First-principles data

formula & symmetry & system & method & remark & result \\
\hline
trigonal HfZrSiN$_{3}$ & P3m1, #156 & - & SevenNet-l3i5 (machine-learned potential) & - & enthalpy of formation -1.1 eV atom⁻¹ \\
rhombohedral Co$_{4}$GeSi$_{3}$ & R3, #146 & - & PET-OMat-S (machine-learned potential) & - & V/N 11 Å3/atom \\
trigonal ZrPbSe$_{4}$ & P$\bar{3}$m1, #164 & - & PBE & doubtful: it includes the strain energy of another functional's geometry & enthalpy of formation -0.7 eV atom⁻¹ \\
tetragonal NbTa & P4/mmm, #123 & - & PBEsol & without LO-TO splitting & highest phonon wavenumber at q = 0 (without LO–TO splitting) 195 cm^-1 \\
tetragonal Ba$_{2}$ScTaO$_{6}$ & P4/mmm, #123 & - & MACE-MPA-0 (machine-learned potential) & - & V/N 14 Å3/atom \\
SrCaTi2O6 & Fm-3m & - & PBEsol & - & enthalpy of formation -3.2 eV atom⁻¹ \\
Sb2SeTe2 & R-3m & on the lattice of Ga2SeTe2 & PBE+D3(BJ) & - & nearest-neighbor distance averaged over all atoms 2.835 Å; avg. NN distance at the Sb site (6 neighbors) 2.841 Å \\
tetragonal GaAl$_{3}$S$_{4}$ & I$\bar{4}$2m, #121 & at p = 2.5 GPa & r2SCAN & - & density of states N(E) averaged over approximately E$_{F}$ ± 0.2 eV 0.062 states/eV per atom \\
cubic Ti$_{7}$Nb & Im$\bar{3}$m, #229 & - & PBE & without LO-TO splitting & highest phonon wavenumber at q = 0 (without LO–TO splitting) 223 cm^-1 \\
hexagonal FeTaP$_{2}$Br$_{2}$ & P$\bar{6}$m2, #187 & - & PBE & doubtful: it includes the strain energy of another functional's geometry & enthalpy of formation -0.2 eV atom⁻¹ \\
GaSbCl & P-3m1 & - & PBE+D3(BJ) & - & enthalpy of formation -0.2 eV atom⁻¹ \\
monoclinic NiSnBi$_{2}$O$_{8}$ & C2/m, #12 & - & PET-OMat-S (machine-learned potential) & - & V/N 14 Å3/atom \\
ZnSnO2 & P4mm & - & PBE+D3(BJ) & doubtful & m$_{e}$* 0.32 m0 \\
rhombohedral PtCo$_{3}$SiS$_{2}$ & R$\bar{3}$m, #166 & at p = 15 GPa & PBE & - & calculated band gap 0.0 eV \\
monoclinic InAl$_{3}$O$_{6}$ & C2/m, #12 & - & MACE-MPA-0 (machine-learned potential) & - & bulk modulus B$_{0}$ 144 GPa \\
Ga2AlN3 & P63mc & - & LDA & doubtful: it includes the strain energy of another functional's geometry & enthalpy of formation -1.1 eV atom⁻¹ \\